* CrB-type ScSi (Cmcm), biaxially strained by +2% in the (100) plane: mBEEF electronic density of states near the Fermi level (within about 0.2 eV) 0.515 states/eV per atom, average Fermi velocity 4.387 10⁵ m/s, strain energy 7.773 meV atom⁻¹, mean in-plane stress (negative in compression) 3.931 GPa
* ordered Cd0.5Zn0.5Se0.75Te0.25 (C2): vdW-DF-C09 computed bandgap energy 0.88 eV
* Co7Mn (Fm-3m), biaxially strained by -0.5% in the (110) plane: MEAM (force field) strain energy 0.578 meV atom⁻¹, mean in-plane stress (negative in compression) -1.670 GPa
* CI3F (Pnma): rVV10 minimum optical phonon frequency ω_min at the Γ point (imaginary modes negative) 16.12 1/cm
* CuIn4GaO8 (F-43m): BEEF-vdW computed bandgap energy 0.00 eV
* GeC (P63/mmc): GFN1-xTB (tight binding) (remark: doubtful: it relaxed to a cell whose proportions differ from the given one's by over 8%) minimum optical phonon frequency ω_min at the Γ point (imaginary modes negative) 19.25 1/cm
* ordered LuW0.5Mo0.5 (P4mm), -3% biaxial (100) strain at constant perpendicular cell length: GGA-PBEsol electronic density of states near the Fermi level (within about 0.2 eV) 0.814 states/eV per atom, average Fermi velocity 3.547 10⁵ m/s, strain energy 29.31 meV atom⁻¹, mean in-plane stress (negative in compression) -7.803 GPa
* PtCoRh6 (Cmmm): GGA-PBEsol E_form 0.02 eV atom⁻¹
* Hg2Be3Se3Te2 (Cm): GGA-PBEsol E_form -0.36 eV atom⁻¹
* C4H12F4O2Se2Sn2 (P-1), +2.4% uniaxial strain along [100]: r2SCAN+D3(BJ) atomic volume 11.9 Å3/atom
* YbMn2Ga2 (I4/mmm): MACE-MPA-0 (machine-learned potential) (remark: not the ground state) elastic stiffness constant C11 68.06 GPa, elastic stiffness constant C12 69.88 GPa, elastic stiffness constant C13 47.93 GPa, elastic stiffness constant C33 92.86 GPa, elastic stiffness constant C44 45.28 GPa
* SnAl2GaRhSc3Ge (Imm2): PET-MAD-S 1.6 (machine-learned potential) compression modulus 92 GPa
* Ni2PtCo2Mn3 (Fmm2), biaxially strained by +2.4% in the (001) plane: r²SCAN (remark: doubtful: it relaxed to a cell whose proportions differ from the given one's by over 8%) electronic density of states near the Fermi level (within about 0.4 eV) 0.636 states/eV per atom, largest single-site spin moment (m_max) 3.861 Bohr magnetons, strain energy 9.534 meV atom⁻¹, mean in-plane stress (negative in compression) 4.717 GPa
* Bi2Ge3S3Te3 (R3m): MACE-MPA-0 (machine-learned potential) (remark: doubtful: it includes the strain energy of another functional's geometry) E_form -0.15 eV atom⁻¹
* CdCaC2O6 (R-3): HSE photon energy at which the absorption coefficient reaches 10 μm⁻¹ 6.833 eV, reflectivity at 589 nm 6.113 %, RI at 589 nm 1.657, k at 589 nm 0.000, RI at 193 nm 1.972, k at 193 nm 0.007
* D022 NbAl3 (I4/mmm): r²SCAN lattice parameter a 3.830 Å, c 8.569 Å, volumetric mass density 4.593 g/cm³, average nearest-neighbor distance ⟨dNN⟩ 2.708 Å [expt.: a = 3.848, c = 8.615 Å (tetragonal); NbAl3 (tetragonal, I4/mmm): density 4.46 g/cm³ (theoretical density)]
* IrPbBaGe2 (I4mm): optB88-vdW computed bandgap energy 0.00 eV
* AgCu3O4 (Pmmm): vdW-DF3-opt1 (remark: doubtful: the average over energy may be far from the value at the Fermi level itself, and can even change the other way) electronic density of states near the Fermi level (within about 0.4 eV) 0.530 states/eV per atom
* Ga5InAsSb5 (P3m1), -1.2% uniaxial deformation along [0001]: HSE computed bandgap energy 0.60 eV
* CS2 (Cmce), at 1 GPa: HSE06+BSE median energy of optical excitations 7.010 eV
* Sn6GeSi5 (P3m1): GFN1-xTB (tight binding) minimum optical phonon frequency ω_min at the Γ point (imaginary modes negative) 20.44 1/cm
* FeSrBa2S6 (I4/m): r²SCAN atomic volume 25.6 Å3/atom
* hexagonal Cr2N, at p = 16 GPa: WC electronic density of states near the Fermi level (within about 0.2 eV) 1.038 states/eV per atom
* Ag2TaPO6 (C2/m): GGA-PBEsol E_form -1.84 eV atom⁻¹
* ordered PbMgS0.5Se1.5 (P4mm): M06-HF computed lowest direct bandgap 6.152 eV
* Mg2ZrTiO6 (P4/mmm): r²SCAN (remark: doubtful) direction-averaged hole mass mh (harmonic mean) 1.625 m0
* TiCaSrO4 (Cmcm): LDA (remark: doubtful: it includes the strain energy of another functional's geometry) E_form -3.40 eV atom⁻¹
* Sr3SiO (Imma), biaxially strained by +1% in the (100) plane: PET-OMat-S+D3(BJ) (machine-learned potential) strain energy 1.878 meV atom⁻¹, mean in-plane stress (negative in compression) 1.142 GPa
* Bi2Ag2CuFr3 (C2/m): PET-MAD-S 1.6 (machine-learned potential) Voigt–Reuss–Hill shear modulus 5.14 GPa, Young's modulus E in the Hill approximation 14.07 GPa, Poisson's ratio (Hill) 0.368, polycrystalline longitudinal sound velocity 1.845 km s⁻¹, S-wave velocity of the polycrystalline material 0.843 km s⁻¹, Debye characteristic temperature from elastic data 83.27 K
* LaMg2Ba (Fm-3m), in the CaMg2La lattice: LDA computed bandgap energy 0.00 eV
* YIr2In (P63/mmc), +4.5% uniaxial strain along [1-100], other dimensions held: PET-MAD-S 1.6 (machine-learned potential) strain energy 23.13 meV atom⁻¹, uniaxial stress (tension positive) 8.025 GPa
* SnVS3Se (Ima2), biaxially strained by +2% in the (001) plane: PET-OMat-S (machine-learned potential) strain energy 2.669 meV atom⁻¹, mean in-plane stress (negative in compression) 0.872 GPa